Computed values

CaPt₂O₄ [P4₂/mmc, #131] | r2SCAN | smallest principal plasma frequency ħω_p 2.40 eV | total solar absorptance of a smooth, flat surface 45 % | plasmonic figure of merit −ε′/ε″ at 633 nm 0.53 | reflectance (633 nm) 43 % | visible light transmission (VLT) at 10 nm film thickness 82 % | polarization-dependent reflectance difference (633 nm) 44 points
RbK₂PtGe₄ [Pmmn, #59], wavelength: 633, thickness: 10 | r2SCAN+rVV10 | smallest principal plasma frequency ħω_p 0.29 eV | ωp,mid/ωp,max (principal values) 0.24 | photon-energy span of the optically clear window above the lowest-lying plasmon mode 0.00 eV | reflectance (633 nm) 39 % | plasmonic figure of merit −ε′/ε″ at 633 nm 0.00 | L* 67
Cu₂TeI [P4mm, #99] | r2SCAN+rVV10 | smallest principal plasma frequency ħω_p 0.66 eV | total solar absorptance of a smooth, flat surface 63 % | plasmonic figure of merit −ε′/ε″ at 633 nm 0.00 | reflectance (633 nm) 31 %
BaCaPt [Pnma, #62] | r2SCAN | smallest principal plasma frequency ħω_p 2.16 eV | total solar absorptance of a smooth, flat surface 44 % | plasmonic figure of merit −ε′/ε″ at 633 nm 0.73 | reflectance (633 nm) 62 % | visible light transmission (VLT) at 10 nm film thickness 53 %
ScNbOs₂ [Fm3̄m, #225], wavelength: 633, thickness: 10 | r2SCAN | smallest principal plasma frequency ħω_p 3.15 eV | reflectance (633 nm) 53 % | plasmonic figure of merit −ε′/ε″ at 633 nm 0.00 | L* 81 | a* -4 | CIE b* -1
SrCu₂Ge [R3̄m, #166], wavelength: 633, thickness: 10 | PBEsol | smallest principal plasma frequency ħω_p 3.53 eV | reflectance (633 nm) 65 % | plasmonic figure of merit −ε′/ε″ at 633 nm 0.82 | L* 78 | a* 8 | CIE b* 16
LiPt₂Al₄ [R3̄m, #166] | r2SCAN | smallest principal plasma frequency ħω_p 7.35 eV | total solar absorptance of a smooth, flat surface 22 % | plasmonic figure of merit −ε′/ε″ at 800 nm 4.50 | reflectance (800 nm) 92 % | visible light transmission (VLT) at 10 nm film thickness 68 % | polarization-dependent reflectance difference (800 nm) 1 points
LiSb₂As [P4/mmm, #123] | r2SCAN+rVV10 | smallest principal plasma frequency ħω_p 6.53 eV | total solar absorptance of a smooth, flat surface 13 % | plasmonic figure of merit −ε′/ε″ at 300 nm 1.87
LiTe2 [P-3m1] | r2SCAN | smallest principal plasma frequency ħω_p 4.11 eV | total solar absorptance of a smooth, flat surface 30 % | plasmonic figure of merit −ε′/ε″ at 250 nm 0.00 | reflectance (250 nm) 10 % | visible light transmission (VLT) at 10 nm film thickness 23 % | polarization-dependent reflectance difference (250 nm) 10 points
Li₇Mg₄Cu₇Sb₂ [P3̄m1, #164] | r2SCAN | smallest principal plasma frequency ħω_p 0.75 eV | ωp,mid/ωp,max (principal values) 1
SrI₂F [P4/nmm, #129] | r2SCAN | smallest principal plasma frequency ħω_p 0.00 eV | total solar absorptance of a smooth, flat surface 42 % | plasmonic figure of merit −ε′/ε″ at 633 nm 5.56 | reflectance (633 nm) 64 % | visible light transmission (VLT) at 10 nm film thickness 97 %
KBaGe₃Te [Cmcm, #63], wavelength: 633, thickness: 10 | r2SCAN+rVV10 | smallest principal plasma frequency ħω_p 0.68 eV | ωp,mid/ωp,max (principal values) 0.20 | reflectance (633 nm) 46 % | plasmonic figure of merit −ε′/ε″ at 633 nm 0.00 | L* 69 | a* 6
TiNiP₈ [P3̄1c, #163], wavelength: 633, thickness: 10 | PBEsol | smallest principal plasma frequency ħω_p 3.01 eV | ωp,mid/ωp,max (principal values) 0.91 | reflectance (633 nm) 54 % | plasmonic figure of merit −ε′/ε″ at 633 nm 0.00 | L* 78 | a* -2
UScC₂ [R3̄m, #166], wavelength: 633, thickness: 10 | PBEsol | smallest principal plasma frequency ħω_p 2.11 eV | ωp,mid/ωp,max (principal values) 0.54 | reflectance (633 nm) 44 % | plasmonic figure of merit −ε′/ε″ at 633 nm 0.00 | L* 73 | a* -2
Ti₂Al₇C [R3̄m, #166], wavelength: 633, thickness: 10 | PBEsol | smallest principal plasma frequency ħω_p 3.55 eV | reflectance (633 nm) 84 % | plasmonic figure of merit −ε′/ε″ at 633 nm 1.23 | L* 94 | a* -2 | CIE b* 3
BaN6 [P63/m], wavelength: 800, thickness: 10 | PBEsol | smallest principal plasma frequency ħω_p 0.84 eV | ωp,mid/ωp,max (principal values) 0.46 | photon-energy span of the optically clear window above the lowest-lying plasmon mode 0.04 eV | reflectance (800 nm) 24 % | plasmonic figure of merit −ε′/ε″ at 800 nm 0.00 | L* 89